Calculated properties

Within r2SCAN, Cr<sub>2</sub>Ta in No. 141 is found to have a near-Fermi-level density of states (DOS, window half-width ≈ 0.4 eV) of 0.951 states/eV per atom.
Within PET-OMat-S (machine-learned potential), chalcopyrite GaAlAs2 in I-42d is found to have a lattice thermal conductivity at 300 K, averaged over x, y and z of 31.79 W/(m·K), a κ<sub>lat</sub> ⊥ c at 300 K of 32.91 W/(m·K), a c-axis lattice thermal conductivity at 300 K of 29.55 W/(m·K) and a lattice thermal conductivity (κ<sub>xx</sub> + κ<sub>yy</sub> + κ<sub>zz</sub>)/3 at 300 K with one isotope per element of 32.16 W/(m·K). As measured, Al0.5Ga0.5As (alloy, F-43m) has a thermal conductivity of 11 W/(m K) (alloy).
Within r2SCAN, RbLiMgO2 in C2/m (remark: doubtful) is found to have a hole conductivity effective mass (directional harmonic mean) of 3.337 mₑ.
Within PBEsol, CdLiRbTe<sub>2</sub> in No. 119 (on the lattice of RbLiMgTe2) is found to have a calculated VBM–CBM gap of 1.37 eV.